Calculations on a free-standing (100) film of 6 cation layers cut from polar orthorhombic (Pca21) HfO2 (polar axis c, 1×2 cell, bare, doped with 1 N for O and 1 F for O per 51 Å² cell, dopants in the middle layers) with r2SCAN on r2SCAN+rVV10 geometries (remark: not checked against measurements; the doped film is only metastable) yield a N incorporation energy from HF and NH<sub>3</sub> with H<sub>2</sub>O formed of 2.041 eV per N and a magnitude of the doping-induced change in the vacuum-level step of 0.11 eV.

With one-shot HSE06 on r2SCAN+rVV10 orbitals and geometries, we obtain for a free-standing Hf<sub>0.5</sub>Zr<sub>0.5</sub>O<sub>2</sub> slab (parent phase: monoclinic P21/c, orientation: (001), cation layers: 6) (Hf and Zr in alternate planes, 2×1 cell, bare, doped with 1 N for O and 1 F for O per 53 Å² cell, dopants in the second cation layer at the face with the lower vacuum level before doping) (remark: not checked against measurements) a N incorporation energy from HF and NH<sub>3</sub> with H<sub>2</sub>O formed of 1.748 eV per N.